First-principles data

RPBE on r2SCAN geometries predicts that Li on Ir's site in amorphous Ir45Ta55 (mean over sites) (remark: not checked against measurements; a learned potential made the glass; only 1 site gave a value; sites were chosen for an easy hop of the host's atom) has a ΔE‡ for the hop into a neighboring Ir vacancy of 0.99 eV.